CaSc8SiS10 (space group P1) by r²SCAN -> mass density 3.06 g cm⁻³, formation energy with respect to competing phases 41 meV atom⁻¹, E_coh 5.50 eV/atom, DOS at the Fermi level 0.24 per eV per atom
Mo₃Au₂N₂ (space group P6₃/mmc) by r²SCAN -> mass density 13.00 g cm⁻³, DOS at the Fermi level 0.49 per eV per atom
KMnS2 (space group P-1) by r²SCAN -> mass density 2.54 g cm⁻³, formation energy with respect to competing phases 8 meV atom⁻¹, E_coh 3.69 eV/atom
Al₃RuO₆ (space group R3) by r²SCAN -> mass density 5.06 g cm⁻³, formation energy with respect to competing phases 125 meV atom⁻¹, E_coh 6.04 eV/atom
Ho₂Cu₃ScO₆ (space group P6₃/mcm) by r²SCAN -> mass density 6.43 g cm⁻³
rocksalt lanthanum monoxide by r²SCAN -> mass density 7.54 g cm⁻³, E_coh 6.44 eV/atom, DOS at the Fermi level 0.52 per eV per atom
Zr₂GeSiTe₂ (space group P4̄m2) by GGA-PBEsol -> mass density 7.09 g cm⁻³, formation energy with respect to competing phases 3 meV atom⁻¹, DOS at the Fermi level 0.09 per eV per atom
Hg4(HF)(OH)4F4 (space group P21) by r²SCAN+rVV10 -> mass density 7.35 g cm⁻³, formation energy with respect to competing phases 23 meV atom⁻¹, E_coh 2.90 eV/atom
Hf₆Pd₄Pt₃Ge₄As₃ (space group R3) by r²SCAN -> mass density 10.91 g cm⁻³, formation energy with respect to competing phases 133 meV atom⁻¹, E_coh 5.62 eV/atom, DOS at the Fermi level 0.28 per eV per atom
Sr₃₉LaCu₁₅HgO₆₄ (space group C2) by r²SCAN+U -> mass density 5.56 g cm⁻³
Zr2AlSi2 (space group P4/mbm) by r²SCAN -> mass density 5.13 g cm⁻³, formation energy with respect to competing phases 107 meV atom⁻¹, E_coh 5.55 eV/atom, DOS at the Fermi level 0.75 per eV per atom
BaAg₂GeS₄ (space group I4̄2m) by r²SCAN -> mass density 4.85 g cm⁻³, formation energy with respect to competing phases -33 meV atom⁻¹, E_coh 3.87 eV/atom [experiment: density = 4.93 g/cm³ (tetragonal, calculated from X-ray cell)]
Bi₁₂CdO₂₀ (space group I23) by r²SCAN -> mass density 9.31 g cm⁻³, formation energy with respect to competing phases 59 meV atom⁻¹, E_coh 3.78 eV/atom, DOS at the Fermi level 0.56 per eV per atom
Tc₅FeRh₂ (space group Amm2) by r²SCAN -> mass density 11.35 g cm⁻³, formation energy with respect to competing phases 81 meV atom⁻¹, E_coh 5.95 eV/atom, DOS at the Fermi level 0.73 per eV per atom
ScNb3N6 (space group C2/m) by r²SCAN -> mass density 4.98 g cm⁻³, formation energy with respect to competing phases 117 meV atom⁻¹, E_coh 6.41 eV/atom
alpha-cesium orthomolybdate (space group Pnma) by r²SCAN -> mass density 4.36 g cm⁻³, formation energy with respect to competing phases -165 meV atom⁻¹, E_coh 4.91 eV/atom [experiment: density = 4.38 g/cm³ (orthorhombic, 298 K)]
Ni6CuZnN2 (space group Pm-3m) by r²SCAN -> mass density 8.27 g cm⁻³, formation energy with respect to competing phases 0 meV atom⁻¹, E_coh 4.38 eV/atom, DOS at the Fermi level 0.79 per eV per atom
wurtzite AlAs (space group P63mc) by r²SCAN+rVV10 -> mass density 3.72 g cm⁻³, formation energy with respect to competing phases 6 meV atom⁻¹, E_coh 4.00 eV/atom [experiment: AlAs (F-43m): cohesive energy = 3.78 eV per atom (bulk 3D crystal); AlAs (zincblende, F-43m): density = 3.76 g/cm³]
Ba₂PbUO₆ (space group P2₁/c) by r²SCAN -> mass density 7.67 g cm⁻³, formation energy with respect to competing phases 30 meV atom⁻¹, E_coh 5.86 eV/atom
RhPt₃Sb₄ (space group P2/m) by r²SCAN -> mass density 11.96 g cm⁻³, formation energy with respect to competing phases 10 meV atom⁻¹, E_coh 4.53 eV/atom, DOS at the Fermi level 0.41 per eV per atom
HoBiIn₂O₆ (space group Pmc2₁) by r²SCAN -> mass density 8.78 g cm⁻³
ZnGa₂Cl₄ (space group P2₁/c) by r²SCAN+rVV10 -> mass density 3.06 g cm⁻³, E_coh 2.89 eV/atom
Bi₇As₉O₂₄ (space group P1) by r²SCAN -> mass density 6.62 g cm⁻³, formation energy with respect to competing phases 6 meV atom⁻¹, E_coh 4.08 eV/atom
silver pertechnetate (space group I4₁/amd) by r²SCAN -> mass density 4.85 g cm⁻³, formation energy with respect to competing phases 41 meV atom⁻¹, E_coh 4.60 eV/atom